{"compound": "ZnSnSbP", "space_group": "Cc, #9", "method": "r2SCAN+rVV10 and r2SCAN", "max. longitudinal piezo coefficient e [C m⁻²]": 0.16, "maximum longitudinal piezoelectric coefficient d_33* [pC/N]": 1.5, "max. piezo charge constant d (shear mode) [pC/N]": 2.0, "hydrostatic charge coefficient d_h (absolute value) [pC/N]": 1.0, "largest longitudinal piezoelectric voltage constant [mV m/N]": 9.8, "largest squared thickness coupling factor [%]": 0.1}
{"compound": "Y2Mo2O7", "space_group": "I41/a, #88", "method": "r2SCAN+U", "vibrational contribution to the free energy at 50 K [meV per atom]": 64, "vibrational contribution to the free energy at 100 K [meV per atom]": 62, "vibrational contribution to the free energy at 200 K [meV per atom]": 53, "vibrational contribution to the free energy at 298 K [meV per atom]": 36, "vibrational contribution to the free energy at 600 K [meV per atom]": -52, "vibrational contribution to the free energy at 1000 K [meV per atom]": -225}